At the LDA level, ordered MgS0.2Se0.4Te0.4 (Imm2) shows a theoretical band gap of 1.83 eV.